Simulation summary

orthorhombic Y3Ru2Si3 (space group Cmcm) by r²SCAN => spectral reflectance R(λ) at 450 nm 41 %, spectral reflectance R(λ) at 550 nm 42 %, spectral reflectance R(λ) at 633 nm 43 %, spectral reflectance R(λ) at 650 nm 43 %
orthorhombic Sr2AgZn (space group Amm2) by r²SCAN => spectral reflectance R(λ) at 450 nm 56 %, spectral reflectance R(λ) at 550 nm 69 %, spectral reflectance R(λ) at 633 nm 65 %, spectral reflectance R(λ) at 650 nm 66 %
trigonal Ti6Bi2N (space group P-3m1) by r²SCAN => spectral reflectance R(λ) at 450 nm 43 %, spectral reflectance R(λ) at 550 nm 49 %, spectral reflectance R(λ) at 633 nm 51 %, spectral reflectance R(λ) at 650 nm 51 %
hexagonal Ru3Rh (space group P-6m2) by r²SCAN => spectral reflectance R(λ) at 450 nm 74 %, spectral reflectance R(λ) at 550 nm 73 %, spectral reflectance R(λ) at 633 nm 70 %, spectral reflectance R(λ) at 650 nm 69 %
Ca2Ir3CuSn4 (space group P-4m2) by r²SCAN => spectral reflectance R(λ) at 450 nm 44 %, spectral reflectance R(λ) at 550 nm 52 %, spectral reflectance R(λ) at 633 nm 60 %, spectral reflectance R(λ) at 650 nm 63 %
tetragonal In4GaSn (space group P4/mmm) by r²SCAN => spectral reflectance R(λ) at 450 nm 89 %, spectral reflectance R(λ) at 550 nm 87 %, spectral reflectance R(λ) at 633 nm 85 %, spectral reflectance R(λ) at 650 nm 87 %
tetragonal Ga5Al2 (space group P4/mbm) by r²SCAN => spectral reflectance R(λ) at 450 nm 90 %, spectral reflectance R(λ) at 550 nm 90 %, spectral reflectance R(λ) at 633 nm 91 %, spectral reflectance R(λ) at 650 nm 91 %
tetragonal Ac2Pt3GaSi4 (space group P-4m2) by r²SCAN => spectral reflectance R(λ) at 450 nm 43 %, spectral reflectance R(λ) at 550 nm 49 %, spectral reflectance R(λ) at 633 nm 49 %, spectral reflectance R(λ) at 650 nm 49 %
monoclinic PdPtTe4 (space group P2/m) by r²SCAN+rVV10 => spectral reflectance R(λ) at 450 nm 68 %, spectral reflectance R(λ) at 550 nm 70 %, spectral reflectance R(λ) at 633 nm 71 %, spectral reflectance R(λ) at 650 nm 70 %
tetragonal SrFeCoSi2 (space group I-4m2) by r²SCAN => spectral reflectance R(λ) at 450 nm 38 %, spectral reflectance R(λ) at 550 nm 42 %, spectral reflectance R(λ) at 633 nm 40 %, spectral reflectance R(λ) at 650 nm 42 %
orthorhombic CaIrB (space group Cmce) by r²SCAN => spectral reflectance R(λ) at 450 nm 47 %, spectral reflectance R(λ) at 550 nm 46 %, spectral reflectance R(λ) at 633 nm 44 %, spectral reflectance R(λ) at 650 nm 44 %
cubic VW2Mo (space group F-43m) by r²SCAN => spectral reflectance R(λ) at 450 nm 55 %, spectral reflectance R(λ) at 550 nm 55 %, spectral reflectance R(λ) at 633 nm 59 %, spectral reflectance R(λ) at 650 nm 59 %
orthorhombic Y2Ag5 (space group Ibam) by r²SCAN => spectral reflectance R(λ) at 450 nm 52 %, spectral reflectance R(λ) at 550 nm 54 %, spectral reflectance R(λ) at 633 nm 60 %, spectral reflectance R(λ) at 650 nm 61 %
orthorhombic La3IrAg2 (space group Cmmm) by r²SCAN => spectral reflectance R(λ) at 450 nm 49 %, spectral reflectance R(λ) at 550 nm 52 %, spectral reflectance R(λ) at 633 nm 49 %, spectral reflectance R(λ) at 650 nm 49 %
DyPdPb (space group P-62m) by r²SCAN => spectral reflectance R(λ) at 450 nm 47 %, spectral reflectance R(λ) at 550 nm 47 %, spectral reflectance R(λ) at 633 nm 59 %, spectral reflectance R(λ) at 650 nm 60 %
ThRh2Cd (space group P4/mmm) by r²SCAN => spectral reflectance R(λ) at 450 nm 49 %, spectral reflectance R(λ) at 550 nm 54 %, spectral reflectance R(λ) at 633 nm 56 %, spectral reflectance R(λ) at 650 nm 55 %